* R-3m PdCoO2(0001) on top of Pm-3m LiTl(111), coincidence cell 2: r2SCAN+rVV10 ideal work of separation 4.29 J/m2, d_min (film–substrate) 1.91 angstrom, contact potential difference Φ(PdCoO2) − Φ(LiTl) 4.66 eV
* P3_121 BeF2(10-10) on top of P2/c NiWO4(010): r2SCAN+rVV10 ideal work of separation 1.27 J/m2, d_min (film–substrate) 1.67 angstrom, interface dipole Δ 3.06 eV
* R-3m CdCl2(0001) on top of P-4m2 HgCdTe2(100) [zincblende (110)], coincidence cell 3: r2SCAN+rVV10 ideal work of separation 0.148 J/m2, d_min (film–substrate) 3.68 angstrom, interface dipole Δ -0.000785 eV
* Ia-3 Dy2O3(110) on P63/mmc InSe(0001): r2SCAN+rVV10 ideal work of separation 0.397 J/m2, d_min (film–substrate) 2.83 angstrom, interface dipole Δ -0.320 eV
* R-3m AgScO2(0001) on top of I4_1/a BaMoO4(001): r2SCAN+rVV10 ideal work of separation 0.684 J/m2, d_min (film–substrate) 2.17 angstrom, interface dipole Δ 0.260 eV
* C2/m Ga2O3(100) on top of Pbcn Rh2S3(100): r2SCAN+rVV10 ideal work of separation 0.683 J/m2, d_min (film–substrate) 2.38 angstrom, interface dipole Δ -0.526 eV
* Fm-3m Ar(100) on top of Fd-3m C(100): r2SCAN+rVV10 ideal work of separation 0.231 J/m2, d_min (film–substrate) 3.37 angstrom, interface dipole Δ -0.283 eV
* Fm-3m Pd(100) on Pm-3m BaMoO3(100): r2SCAN+rVV10 ideal work of separation 2.27 J/m2, d_min (film–substrate) 2.15 angstrom, contact potential difference Φ(Pd) − Φ(BaMoO3) 1.89 eV
* Ti(0001) in contact with SrHfO3(001): r2SCAN+rVV10 (remark: this method failed a lab check: a work of adhesion's change between two substrates) ideal work of separation 2.36 J/m2, work of adhesion (lesser of the work of separation and twice the metal surface energy) 2.36 J/m2, angle of contact 91.1 degrees
* Fm-3m NaF(100) on top of R-3m CuRhO2(10-14): r2SCAN+rVV10 ideal work of separation 0.458 J/m2, d_min (film–substrate) 2.22 angstrom, interface dipole Δ -1.38 eV
* P6_3mc BeO(11-20) on top of P-3m1 Ho2O2Se(0001): r2SCAN+rVV10 ideal work of separation 1.69 J/m2, d_min (film–substrate) 1.59 angstrom, interface dipole Δ 0.876 eV
* Pm-3m YZn(100) on top of Pnma CaTiO3(010): r2SCAN+rVV10 (remark: this method failed a lab check: work of separation) ideal work of separation 2.56 J/m2
* stack of two SnPS3 monolayers: r2SCAN+rVV10 (remark: this method failed a lab check: work of separation) W_sep 0.216 J/m2
* P4/mmm TiAlN2(001) [rock salt (100)] on top of Fm-3m HfB12(110): r2SCAN+rVV10 ideal work of separation 3.25 J/m2, d_min (film–substrate) 2.18 angstrom, contact potential difference Φ(TiAlN2) − Φ(HfB12) -2.74 eV
* Pmc21 AlGaN2(100) [wurtzite (11-20)] on Immm RbO(011): r2SCAN+rVV10 ideal work of separation 0.689 J/m2, d_min (film–substrate) 1.84 angstrom, interface dipole Δ 2.09 eV
* P6_3mc AlN(10-10) on top of F-43m GaN(100), coincidence cell 2: r2SCAN+rVV10 ideal work of separation 2.61 J/m2, d_min (film–substrate) 1.75 angstrom, interface dipole Δ 0.941 eV